First-principles data

## Ba2ScBiSn2O9 in Cmmm
MS2 results
remark: doubtful: it includes the strain energy of another functional's geometry
enthalpy of formation: -2.41 eV atom⁻¹

## MgPt2Si2 in Cmcm, on the lattice of MgNi2Si2
GGA-PBEsol results
density of states N(E) averaged over approximately E_F ± 0.4 eV: 0.269 states/eV per atom

## Rh2AgGe in P4/mmm, P4/mmm order with 67% unlike pairs
SCAN+rVV10 results
density of states N(E) averaged over approximately E_F ± 0.4 eV: 0.683 states/eV per atom

## SrSnSe2 in No. 26
GGA-PBEsol results
enthalpy of formation: -1.25 eV atom⁻¹

## Sr4NbSb3O14 in No. 8, +2% biaxial strain in the (001) plane, other dimensions held
r2SCAN-L results
calculated direct band gap: 0.756 eV

## InAlO3 in No. 161
GGA-PBEsol results
remark: without LO-TO splitting
highest optical phonon frequency at Γ: 675 cm^-1

## Sc5Ag4Cd in No. 123
WC results
density of states N(E) averaged over approximately E_F ± 0.2 eV: 0.904 states/eV per atom

## CoMn in No. 123, on the lattice of IrMn
GGA-PBEsol results
polycrystalline longitudinal elastic wave velocity v_l: 4.089 km/s
v_t (polycrystal): 2.860 km/s
Debye temperature from elastic wave velocities: 397.0 K

## Zr4Pt7Ge6 in No. 229, at 2.5 GPa
GGA-PBEsol results
density of states N(E) averaged over approximately E_F ± 0.4 eV: 0.723 states/eV per atom

## AlB6As7 in R3
HSE results
enthalpy of formation: -0.10 eV atom⁻¹

## La2CoGa8 in No. 123, +2% uniaxial strain along [100], other dimensions held
r²SCAN results
calculated bandgap energy: 0.00 eV

## PtTeSe in No. 164
r2SCAN+D3(BJ) results
density: 9.804 g/cm³
⟨d_NN⟩: 2.607 Å
unit-cell parameter a: 3.899 Å
c-axis length: 20.67 Å
average distance from the Pt site to its 6 nearest neighbors: 2.611 Å

## Sc2OIBr in No. 12
HLE16 results
remark: doubtful: the gap is so narrow that the bands may be inverted
m_h* (harmonic average over directions): 3.816 mₑ

## LiNbS3 in R-3
r²SCAN results
enthalpy of formation: -1.20 eV atom⁻¹

## Ca5Ga2P4 in No. 64
OFR2 results
calculated bandgap energy: 0.00 eV

## Pt3TeSe3S2 in No. 8, -3% biaxial strain in the (010) plane
GGA-PBEsol results
atomic volume: 19.5 Å^3/atom

## NaAuSe in No. 63
GGA-PBEsol results
remark: doubtful: it relaxed to a cell whose proportions differ from the given one's by over 8%
calculated direct band gap: 1.809 eV

## CrNb4 in No. 87, on the lattice of TaNb4
GGA-PBEsol results
density of states N(E) averaged over approximately E_F ± 0.2 eV: 1.380 states/eV per atom

## BiSbTe in Pnma
vdW-DF2 results
v_t (polycrystal): 1.168 km/s
Debye temperature from elastic wave velocities: 113.1 K

## Ga3PAs2 in No. 119
LDA results
enthalpy of formation: -0.33 eV atom⁻¹

## PbCdSe2 in No. 12
PET-MAD-S 1.6 (machine-learned potential) results
bulk elastic modulus: 54 GPa

## Y2Se3 in P-3m1, +0.75% shear strain between [1-100] and [0001]
QSGW results
strong optical absorption onset E_onset at 10 μm⁻¹: 3.005 eV
optical reflectance for 589 nm light: 25.88 %
index of refraction at 589 nm: 3.071
imaginary part of the refractive index at 589 nm: 0.000
index of refraction at 193 nm: 2.230
imaginary part of the refractive index at 193 nm: 2.125

## Ca2ZnSi in Fm-3m
RPA@r2SCAN results
remark: doubtful: it includes the strain energy of another functional's geometry
enthalpy of formation: -0.31 eV atom⁻¹

## Y4SeO2 in R-3m, +0.5% biaxial strain in the (11-20) plane
PET-OMat-S (machine-learned potential) results
atomic volume: 19.9 Å^3/atom

## Ta4NbW5 in No. 123
GGA-PBEsol results
density of states N(E) averaged over approximately E_F ± 0.2 eV: 0.678 states/eV per atom
Hill-averaged shear modulus G_H: 80.89 GPa
E_Hill: 220.0 GPa
C11: 385.0 GPa
C12: 195.8 GPa
C13: 201.2 GPa

## RuPd4Zn5 in No. 123
GGA-PBEsol results
enthalpy of formation: -0.42 eV atom⁻¹

## Sc2Nb2Fe2SiGe3 in Cm
PBEsol+SOC results
calculated bandgap energy: 0.00 eV

## La2Ir3RhGe4 in No. 115
BLYP results
remark: doubtful: the k-mesh, or the interpolation on it, may be too coarse
density of states N(E) averaged over approximately E_F ± 0.2 eV: 0.570 states/eV per atom

## La3YLu2O9 in P3m1
HSE results
m_e*: 1.70 mₑ

## Nb2V3Mo in No. 166
HSE results
atomic volume: 15.4 Å^3/atom

## La2Co2SiGeP2 in No. 11, spins alternating (010) planes
HISS results
magnetic moment: 0.00 μB per atom

## NbGe7C8 in No. 156
PBEsol+DMFT results
calculated bandgap energy: 0.00 eV